DFT results

wurtzite AlN with Ti on 2.08% of the cation sites and C on 2.08% of the anion sites, stress-free, one quasi-random Al47TiCN47 cell
functional: HSE06
static relative permittivity ε_r normal to c at constant strain: 7.89
static dielectric constant parallel to c at constant strain, ε_∥^S: 9.59

wurtzite AlN with In on 16.7% of the cation sites, with the dopants confined to every second basal plane, stress-free, Al40In8N48 cell
functional: HSE06
static relative permittivity ε_r normal to c at constant strain: 8.35
static dielectric constant parallel to c at constant strain, ε_∥^S: 9.52

wurtzite AlN with 16.7% Ca and 16.7% Ge on the cation sublattice, fully relaxed Al32Ca8Ge8N48 supercell, one special quasi-random structure
functional: PBEsol
static relative permittivity ε_r normal to c at constant strain: 9.81
static dielectric constant parallel to c at constant strain, ε_∥^S: 11.21

wurtzite AlN with Sc on 8.33% of the cation sites, (0001) film at -2% biaxial strain, one quasi-random Al44Sc4N48 cell
functional: PBEsol
remark: not checked against measurements
static relative permittivity ε_r normal to c at constant strain: 8.45
static dielectric constant parallel to c at constant strain, ε_∥^S: 10.08

wurtzite GaN with 8.33% Ca and 8.33% Ti on the cation sublattice, fully relaxed Ga40Ca4Ti4N48 supercell, one special quasi-random structure
functional: LDA
remark: not checked against measurements
static relative permittivity ε_r normal to c at constant strain: 10.99
static dielectric constant parallel to c at constant strain, ε_∥^S: 13.39

gallium-doped wurtzite Al0.67Sc0.33N (8.33% of cation sites), fully relaxed Al28Sc16Ga4N48 supercell, one special quasi-random structure
functional: r2SCAN+rVV10
static relative permittivity ε_r normal to c at constant strain: 9.58
static dielectric constant parallel to c at constant strain, ε_∥^S: 13.07

gallium-doped wurtzite Al0.67Sc0.33N (8.33% of cation sites), film orientation (0001), +1% biaxial strain, Al28Sc16Ga4N48 simulation cell, one quasi-random structure
functional: LDA
remark: not checked against measurements
static relative permittivity ε_r normal to c at constant strain: 10.09
static dielectric constant parallel to c at constant strain, ε_∥^S: 15.01

Al0.75Sc0.25N (wurtzite), Zr content 6.25% of cation sites, compensating cation vacancies 2.08% of cation sites, film orientation (0001), -3% biaxial strain, Al32Sc12Zr3N48 simulation cell, one quasi-random structure
functional: PBEsol
remark: not checked against measurements
static relative permittivity ε_r normal to c at constant strain: 10.04
static dielectric constant parallel to c at constant strain, ε_∥^S: 14.03

indium-doped wurtzite GaN (16.7% of cation sites), film orientation (0001), -2% biaxial strain, Ga40In8N48 simulation cell, one quasi-random structure
functional: LDA
remark: not checked against measurements
static relative permittivity ε_r normal to c at constant strain: 9.81
static dielectric constant parallel to c at constant strain, ε_∥^S: 11.11

wurtzite Al0.67Sc0.33N doped with Ca on 12.5% of cation sites and charge-compensated by vacancies on 4.17% of the N sites, fully relaxed Al26Sc16Ca6N46 supercell, one special quasi-random structure
functional: r2SCAN+rVV10
static relative permittivity ε_r normal to c at constant strain: 10.30
static dielectric constant parallel to c at constant strain, ε_∥^S: 16.73

scandium-doped wurtzite AlN (50% of cation sites), fully relaxed Al24Sc24N48 supercell, one special quasi-random structure
functional: r2SCAN+rVV10
static relative permittivity ε_r normal to c at constant strain: 10.23
static dielectric constant parallel to c at constant strain, ε_∥^S: 18.17

wurtzite Al0.75Sc0.25N with 8.33% Ca and 8.33% Zr on the cation sublattice, fully relaxed Al28Sc12Zr4Ca4N48 supercell, one special quasi-random structure
functional: r2SCAN+rVV10
static relative permittivity ε_r normal to c at constant strain: 10.11
static dielectric constant parallel to c at constant strain, ε_∥^S: 14.58

gadolinium-doped wurtzite GaN (8.33% of cation sites), film orientation (0001), +3% biaxial strain, Ga44Gd4N48 simulation cell, one quasi-random structure
functional: LDA
remark: not checked against measurements
static relative permittivity ε_r normal to c at constant strain: 11.44
static dielectric constant parallel to c at constant strain, ε_∥^S: 12.61

wurtzite AlN with 16.7% Mg and 16.7% Si on the cation sublattice, film orientation (0001), 0% biaxial strain, Al32Mg8Si8N48 simulation cell, one quasi-random structure
functional: r2SCAN+rVV10
remark: not checked against measurements
static relative permittivity ε_r normal to c at constant strain: 8.08
static dielectric constant parallel to c at constant strain, ε_∥^S: 9.37

wurtzite Al0.67Sc0.33N with La on 8.33% of the cation sites, (0001) film at +3% biaxial strain, one quasi-random Al28Sc16La4N48 cell
functional: PBEsol
remark: not checked against measurements
static relative permittivity ε_r normal to c at constant strain: 12.29
static dielectric constant parallel to c at constant strain, ε_∥^S: 19.40

wurtzite Al0.75Sc0.25N with 2.08% Mg and 2.08% Hf on the cation sublattice, fully relaxed Al34Sc12HfMgN48 supercell, one special quasi-random structure
functional: r2SCAN+rVV10
static relative permittivity ε_r normal to c at constant strain: 9.17
static dielectric constant parallel to c at constant strain, ε_∥^S: 12.23